Simulation summary

lutetium aluminium garnet (Ia-3d), V_O center; r²SCAN, against HSE06's band edges; oxygen vacancy donor level below the conduction band minimum: 2.70 eV; min(ET − EV, EC − ET) for the deepest defect level: 3.10 eV